Simulation summary

| Formula | Space group | Theory | net magnetic moment μ [μB/atom] |
|---|---|---|---|
| Ca2 Li1 N2 Rh1 | Pmmm, #47 | r²SCAN | 0.00 |